First-principles data

compound; space group; system; theory; result
cubic IrAg7; Fm-3m, cubic; with the lattice vectors of IrPd7; GGA-PBEsol; "Poisson's ratio (Hill average) 0.388; longitudinal speed of sound in a polycrystal 5.017 km/s; transverse speed of sound in a polycrystal 2.146 km/s; elastic Debye temperature 296.5 K"
rhombohedral Sr2BiI; R-3m, rhombohedral; -; evGW0@PBEsol; calculated smallest direct gap 1.847 eV
orthorhombic La2PdCuSi4; Amm2, orthorhombic; with the lattice vectors of La2NiCuSi4; GGA-PBEsol; calculated band gap 0.00 eV
orthorhombic LiCuZnHfS4; P222, orthorhombic; [010] axis strained uniaxially by +1%; GGA-PBEsol; volume 20.0 Å³/atom